Calculated properties

Task: estimate the DFT-PBEsol result for monoclinic Hf4AgCu [C2/m] ([001] axis strained by -3%, remaining dimensions unchanged).
Answer: density of states within about 0.2 eV of the Fermi level 0.474 states/eV per atom and uniaxial stress, positive in tension -6.545 GPa